Formula, Symmetry, Case, Functional, Remark, Result
"MoBr4* + Si* → MoBr3* + SiBr* on Mo3Si(110) (Si termination, precovered with 8.9 Si per nm²)", -, in-plane cell area 1.35 nm², harmonic transition-state theory on RPBE//rev-vdW-DF2, "an adsorbed state may be short-lived; only an estimate, as no saddle converged; may be too fast, as any rise to the separated fragments isn't counted", "log10 of the forward rate constant in s⁻¹ (200 °C, per site at unit coverages) 4.4; log10 of the forward rate constant in s⁻¹ (300 °C, per site at unit coverages) 5.9; log10 of the forward rate constant in s⁻¹ (400 °C, per site at unit coverages) 6.9"
"4H-SiC:Ti (P63mc, [Ti] = 1.3×10²¹ cm⁻³, 2.78% of C sites)", -, "uncharged dopants in a regular array, each on a quasi-cubic site next to 4 silicon atoms, r2SCAN lattice as before doping, mirror-only site symmetry, SOC ignored", LAK on r2SCAN geometries, not checked against measurements, calculated mean energy of the third-lowest impurity band in the gap (above the valence band edge) 2.02 eV; calculated bottom of the third-lowest impurity band in the gap (above the valence band edge) 1.82 eV; calculated top of the third-lowest impurity band in the gap (above the valence band edge) 2.13 eV; filling of the third-lowest impurity band in the gap 100 %; share on Ti of the third-lowest impurity band in the gap 48 %; share on Ti's neighbors of the third-lowest impurity band in the gap 24 %
Ru(0001)/w-Al0.67Sc0.33N(0001)/Ru(0001) junction in short circuit, -, "8 cation planes thick, ordered alloy with zigzag chains of the rarer cation, hcp Ru strained to fit the film, abrupt single-domain model, with 1 N added for each outermost cation at its top interface", PBEsol on r2SCAN+rVV10 geometries, "not checked against measurements; such voltages were far off in lab checks, mostly with the wrong sign", "built-in voltage (top electron barrier minus bottom, at zero displacement field) 0.60 V"
a free-standing (101) film of 6 cation layers cut from tetragonal (P42/nmc) ZrO2, -, "indexed on a 3.6 × 3.6 × 5.2 Å cell, bare, doped with 1 Sn for Zr per 45 Å² cell, dopants in the second cation layer", one-shot HSE06 on r2SCAN+rVV10 orbitals and geometries, not checked against measurements; the k-mesh can miss a band edge, ionisation energy (face near the dopants) 7.88 eV; ionisation energy (far face) 7.86 eV; electron affinity (face near the dopants) 2.52 eV; electron affinity (far face) 2.50 eV; calculated band gap (counting any surface states) 5.4 eV
polar o-phase (Pca21) HfO2 (110) film with 8 layers of metal ions and vacuum on both sides, -, "polar c axis, 1 O adsorbed as peroxide per 36 Å² cell on each surface", HSE06 on r2SCAN+rVV10 geometries, not checked against measurements; the k-mesh can miss a band edge, ionisation energy (mean of both faces) 7.16 eV; electron affinity (mean of both faces) 2.59 eV; calculated band gap (counting any surface states) 4.6 eV
otherwise clean GaN(10-10) surface, -, "reaction N2H4(g) + H* → N2H3* + H2(g) (exchange with a surface group; the molecule's H atom bonds to the surface group's H atom, and the rest of the molecule stays on the surface) at a surface Ga atom, A = 1.32 nm² per surface cell", RPBE//r2SCAN+rVV10, not checked against measurements, "reaction energy (from the separated reactants to the separated products) 0.03 eV; reaction energy (from the separated reactants to the separated products, at the best site found) -0.59 eV; reaction energy (from the separated reactants to the adsorbed products, before desorption) 0.06 eV; desorption energy of the gaseous product -0.03 eV"
trigonal diniobium nitride, #162, "vacancy-mediated migration of Bi, Nb-substitutional, in a pair with V_Nb, rich limits at Δμi = 0 or zero vacancy formation energy, whichever is reached first, without other compounds", optB86b-vdW on r2SCAN geometries, the same calculation in r2SCAN missed its lab check; diffusion in real samples may be far faster, activation energy of diffusion with equilibrium vacancies (Nb-rich) 5.59 eV; activation energy of diffusion with equilibrium vacancies (N-rich) 4.01 eV
2H-MoS2, P63/mmc, "C on S's site next to Re on Mo's site, 2H polytype, at the measured lattice, charge -1, Cs symmetry, local vibrational mode: the highest of 3, mainly a stretch of Re-C", HSE06, -, harmonic wavenumber 649 cm-1